Simulation summary

At the DFT (r2SCAN) level, tetragonal SnCdCu₂Te₄ [I4̄2m, no. 121] (+0.75% [100] uniaxial strain) shows a lowest zone-centre optic mode frequency (negative when imaginary) of 44.00 cm-1. According to DFT (r2SCAN), cubic PtRuZrSc [F4̄3m, no. 216] ((001) plane strained biaxially by -1%) has a volume of 18 A^3/atom. According to DFT (LDA), BaIn2 [P6/mmm] has a DOS within ~0.2 eV of E_F of 0.834 states/eV per atom, an average band velocity magnitude at E_F of 3.264 10⁵ m/s, a modulus of rigidity (Hill average) of 20.52 GPa, an E_Hill of 51.67 GPa, a c11 of 84.71 GPa and a c12 of 28.36 GPa. According to DFT (r2SCAN), orthorhombic AlGaAsSb [Pmc2₁, no. 26] (remark: without LO-TO splitting) has a maximum zone-center phonon frequency (no LO-TO splitting) of 352 cm-1.